{"compound": "Pt3SeS5", "system": "sheet", "method": "HSE", "remark": "doubtful", "CBM depth below vacuum [eV]": 4.15}
{"compound": "GaInAs₂", "system": "slab model of the (110) surface, about 8 Å thick", "method": "HSE", "CBM depth below vacuum [eV]": 3.66}
{"compound": "zincblende zinc polonide(110) surface", "system": "11.1 Å film", "method": "HSE", "CBM depth below vacuum [eV]": 3.80}
{"compound": "lautite (CuAsS)", "system": "(110) surface plane, 5.3 Å film", "method": "r²SCAN", "CBM depth below vacuum [eV]": 4.88}
{"compound": "full-Heusler AuBa₂Sb(110) surface", "system": "14.3 Å film", "method": "optB86b-vdW", "CBM depth below vacuum [eV]": 2.83}
{"compound": "SrRuOsO6", "space_group": "P312", "system": "(11-20) surface, 7.9 Å film", "method": "GGA-PBEsol", "CBM depth below vacuum [eV]": 4.91}
{"compound": "monoclinic HgCd₄S₄Te(010) surface", "space_group": "Cm", "system": "6.3 Å film", "method": "HISS", "CBM depth below vacuum [eV]": 3.70}
{"compound": "InNbO3", "space_group": "R-3", "system": "sheet, 4 layers", "method": "HSE", "CBM depth below vacuum [eV]": 3.09}
{"compound": "monoclinic Al₃In₂N₅(100) surface", "space_group": "C2", "system": "3.6 Å film", "method": "HISS", "CBM depth below vacuum [eV]": 4.23}
{"compound": "monoclinic Hg₄CdS₅(010) surface", "space_group": "Cm", "system": "6.2 Å film", "method": "HSE", "CBM depth below vacuum [eV]": 4.29}
{"compound": "rhombohedral GdNaSe₂(11-20) surface", "space_group": "R-3m", "system": "8.3 Å film", "method": "HSE", "CBM depth below vacuum [eV]": 2.64}
{"compound": "In3PAs2", "space_group": "Imm2", "system": "(100) surface, 4.3 Å film", "method": "r²SCAN", "CBM depth below vacuum [eV]": 3.48}